We ran PBEsol on Pt3RhNi2Al6 in I4mm and found that its calculated energy gap is 0.00 eV.